HSE gives bcc Sn [Im-3m] (remark: doubtful: it includes the strain energy of another functional's geometry) an energy relative to the diamond structure of 169.1 meV/atom.